DFT results

- monoclinic HfO2 (P21/c), S on O's site, charge +3, spin 1/2, on the O site with 3 Hf at a mean 2.08 Å, about C1 symmetry, nucleus: Hf with 6 O at 2.01 to 2.29 Å and 1 S at 2.49 Å, 2.49 Å from the atom with the most spin: HSE (remark: this charge is never the stable one; the isotropic part lacks core polarization) isotropic component of the ¹⁷⁷Hf hyperfine tensor -9.06 MHz, ¹⁷⁷Hf dipolar HFC A_dip (A∥ = A_iso + 2A_dip) -0.91 MHz
- isolated Ag atom on substrate-free 1H-WSe₂ single layer with a same-side Se vacancy pair on nearest-neighbour sites of the upper face, adsorbed state reached from the upper face, periodic substrate layer of 79 atoms: HSE06+rVV10 on r2SCAN+rVV10 geometries highest occupied level relative to vacuum on the atom side -4.74 eV, lowest unoccupied level relative to vacuum on the atom side -3.96 eV
- Ru(EtCp)2 adsorbed on AlN(0001), with NH2 on three in four of the top Al atoms and NH3 on the rest, associative (non-dissociative) adsorption at 1.00 nm⁻²: RPBE-D3//r2SCAN+rVV10 (remark: not checked against measurements; the slab has an unscreened polarization field) adsorbate binding energy Eb (more negative = stronger binding) -0.72 eV
- amorphous oxide of In and Zn in the atomic ratio 1:3, In atom (with a share of the trapped electrons; neighbours O at 2.13, 2.24 and 2.26 Å; nearest metal Zn at 2.66 Å; 2.48 Å from the defect) at interstitial H (charge -1; as a hydroxyl; nearest metals Zn at 2.4 Å, Zn at 2.4 Å, In at 2.5 Å, In at 2.6 Å and Zn at 3.4 Å): r²SCAN (remark: a learned potential made the glass; it may ionize in a larger cell; metals trap two of the electrons, and in HSE06 such forms are almost never as stable as charge +1) ns(defect) − ns(no defect) within the same atom's sphere 0.22
- solid Cu(C15H21N2)2 (C15H21N2 has SMILES CN=C(C=C(C)[N-]CC(C)C)c1ccccc1), molecular crystal, space group C2/c, 2 formula units per primitive cell: PBE0-D4//rev-vdW-DF2 (remark: the same calculation in rev-vdW-DF2 missed its lab check on differences between like compounds; melting and decomposition are ignored; this method overstates metal-organics' vapor pressures, on average over tenfold) log₁₀(P_sat/Pa) at 25 °C -4.8, log₁₀(P_sat/Pa) at 150 °C 2.9, log₁₀(P_sat/Pa) at 200 °C 4.9, log₁₀(P_sat/Pa) at 250 °C 6.4, sublimation temperature at 1 Torr vapor pressure 405 K
- In(NMe2)3 adsorbed on amorphous InGaZnO4 with 6.9 OH per nm², associative (non-dissociative) adsorption at 0.86 nm⁻²: r2SCAN+rVV10 (remark: not checked against measurements; one small patch, and a learned potential made the glass; counts from the monomer, though the vapour can be largely dimers; the surface is metastable, as it has a lower form) adsorbate binding energy Eb (more negative = stronger binding) -3.42 eV
- the reaction cyclo[CH(O)CHCHCHCH]* → CHCHCHCHCHO* on Mo(110): RPBE//rev-vdW-DF2 activation energy from the adsorbed reactant 0.79 eV
- amorphous In-Ga-Zn oxide (In:Ga:Zn = 3:1:2), In atom (bonded to 6 O at 2.07 to 2.39 Å), defect-free, quenched sample 5: r2SCAN with semicore states (remark: such values missed their lab check, which had only other elements; a learned potential made the glass) ¹¹⁵In NQCC (C_Q) -242 MHz
- bare cubic TaN(100), distorted, reaction H2 → H* + H* (on the surface's metal atoms), 1.54 nm² cell: r2SCAN+rVV10 (remark: a structure isn't fully relaxed; the ideal slab's distortion is peculiar to this cell) Bader charge of the reacting Ta atom at the transition state 1.81 e
- amorphous In-Ga-Zn oxide (In:Ga:Zn = 1:3:6), O atom (bonded to 1 Ga and 3 Zn; 3.96 Å from the defect) at an O vacancy holding two H (charge +2; as one H on metal and a hydroxyl; the missing O was bonded to 1 In, 1 Ga and 1 Zn; nearest metals Ga at 2.1 Å, Zn at 2.5 Å, In at 2.7 Å, Zn at 3.3 Å and Ga at 3.5 Å): HSE06 on r2SCAN geometries (remark: such values missed their lab check; a learned potential made the glass) C_Q(¹⁷O) -1.31 MHz
- MoCl5 adsorbed on α-quartz SiO2(0001) with 9.7 geminal silanols per nm², coverage 0.70 per nm², intact: r2SCAN+rVV10 shortest bond from adsorbate Mo to surface O 2.29 angstrom, shortest hydrogen bond donated by surface O-H groups, H···Cl distance 2.17 angstrom, largest change in Mo-Cl bond length on adsorption 0.064 angstrom
- Mg substituting for Cu at the (101)[010] symmetric tilt grain boundary in θ-CuAl2, one solute atom per 0.92 nm²: GGA-PBEsol (remark: not checked against measurements; a lower structure of the clean boundary exists) effect of solute on work of separation, per solute atom, Rice-Wang (positive = cohesion-enhancing, negative = embrittling), ground-state solute site on either fracture surface -1.31 eV
- (0001)-oriented α-Al₂O₃ with its surface hydroxylated to 15.3 bridging OH per nm², O atom (in C10H14IrO4; bonded to C and Ir; O-C 1.29 Å, O-Ir 2.05 Å) of the adsorbed product of the step O-H* + Ir(acac)3 → O-Ir(acac)2* + Hacac, areal coverage of 0.73 per square nanometer: r2SCAN on r2SCAN+rVV10 geometries (remark: the product may have lower forms) initial-state Bader charge of O (no core hole) -1.15 e, q_Bader(O) with the core hole (hole charge included) -0.71 e, adsorbate Bader electron gain in the core-hole state (overstates charge transfer) 0.20
- gaseous BiOCl⁻, doublet, anion of: chlorooxobismuth: ωB97X-D3(BJ) harmonic vibrational wavenumber (mode 1 of 3, in increasing order) 145 cm^-1, harmonic vibrational wavenumber (mode 2 of 3, in increasing order) 249 cm^-1, harmonic vibrational wavenumber (mode 3 of 3, in increasing order) 744 cm^-1
- (1̄11)-oriented monoclinic ZrO₂ with a hydroxylated surface holding 2.3 terminal OH, 2.3 bridged OH and 2.3 H₂O per square nanometre, surface O atom (bonded to 3 Zr; 1.7 Å below the surface's top heavy atom; one of 6 alike): PBEsol ΔSCF on r2SCAN+rVV10 geometries (remark: its lab check passed, but had no case like this) O 1s binding energy (referenced to the vacuum level, calibrated to one measured line) 534.41 eV, EB(O 1s) − EB(substrate O 1s) -0.24 eV
- diamond cubic Si (Fd-3m), interstitial Hf, charge +2, spin 1, about C3v symmetry, nucleus: Si with 4 Si at 2.33 to 2.52 Å and 1 Hf at 2.52 Å, 2.52 Å from the atom with the most spin, mean of 3 alike: DD-PBE0 on HSE06 geometries (remark: the ground state is unsure) spin density integrated over the atom's Voronoi cell 0.051 electrons
- an O vacancy near the interface of SiO2 on Si(001) (model 2), 0.2 Å into the amorphous SiO2 from interface 1, at a site bonded to 2 Si, Fermi level at the VBM of Si, against O2 molecules: HISS (remark: one site in one model; not checked against measurements) E_f (q = +1) 7.47 eV, E_f (q = 0) 5.61 eV
- A-type lanthanum oxide, Si replacing O, on the 2d site with 4 La + 3 O neighbours at a mean 2.60 Å, with the pure elements as reservoirs: HSE (remark: an unsure finite-size correction; not checked against measurements) ΔHf (EF = E_VBM + Eg/2) 3.75 eV, favoured charge state with the Fermi energy at the middle of the band gap 6 e, E_form at the VBM (q = +6) -12.07 eV
- H₃PO₄-mediated Si–N bond cleavage in the Si(NHSiH₃)(NH₂)₂-NH₂ cluster model of SiN_x in water, associative attack at 1 molar etchant, with 3 more water molecules included explicitly: ωB97M-V/SMD//B3LYP-D4 (remark: this method missed its lab check) G(reactant complex) − G(separated reactants) at 25 °C -12.3 kJ mol⁻¹, Gibbs free energy change at 25 °C from the separated reactants to transition state 1 (Si-O bond-forming step) 7.3 kJ mol⁻¹, free-energy difference at 25 °C (first intermediate, an adduct, minus separated reactants) -13.9 kJ mol⁻¹, G(INT2, adduct) − G(separated reactants) at 25 °C -62.4 kJ mol⁻¹, ΔG‡ for H transfer via TS3 measured from the separated reactants at 25 °C -47.8 kJ mol⁻¹, Int3 adduct free energy vs. free reactants (25 °C) -50.8 kJ mol⁻¹
- rhodium (Rh) (Fm3̄m), rhodium divacancy: RPBE + transition-state theory with r2SCAN vibrations (remark: the same calculation in r2SCAN missed its lab check on diffusion in compounds, but not in pure metals) log10(D_defect / cm² s⁻¹) at 300 °C -10.6
- polar orthorhombic (Pca21) HfO2 with Al on 6.25% of the cation sites, Ti on 3.12% of the cation sites and compensating vacancies on 1.56% of the O sites, stress-free, one quasi-random Hf29Al2TiO63 cell, single domain, axis 1 the long one and 3 along the polarization as counted from fluorite: r²SCAN (remark: not checked against measurements) stiffness coefficient C11 278 GPa, stiffness coefficient C22 392 GPa, stiffness coefficient C33 399 GPa, stiffness coefficient C23 130 GPa, stiffness coefficient C13 80 GPa, stiffness coefficient C12 113 GPa
- Nb-substituted 2H-WS₂ (P63/mmc, 4.17% of W replaced, N_Nb = 7.7×10²⁰ cm⁻³), bulk layered material, ordered neutral dopants, lattice constants fixed at pristine r2SCAN+rVV10 values, SOC neglected: r2SCAN on r2SCAN+rVV10 geometries (remark: not checked against measurements) Fermi level position below the valence band maximum of the undoped host at the same hole concentration with a jellium background 0.423 eV
- the gas-phase dissociative electron attachment e⁻ + GeMeF3 → GeMeF2 + F⁻: r2SCAN-D4//ωB97X-D3(BJ) (remark: not checked against measurements) thermodynamic threshold (T = 0 K) 2.14 eV
- polar orthorhombic ZrO₂ (space group 29) with cation-site Pr at 6.25% and compensating O vacancies on 1.56% of the O sublattice, at zero stress, single quasirandom Zr₃₀Pr₂O₆₃ supercell without domain walls, tensor axes: 1 long axis, 3 along P (P = 0 in fluorite): r²SCAN (remark: not checked against measurements) d33 piezoelectric coefficient -2.2 pm/V, d31 piezoelectric coefficient -3.7 pm/V, d32 piezoelectric coefficient -3.3 pm/V, d15 piezoelectric coefficient -4.7 pm/V, d24 piezoelectric coefficient 8.6 pm/V, thin-film piezoelectric coefficient d33,f along c, substrate-clamped -4.37 pm/V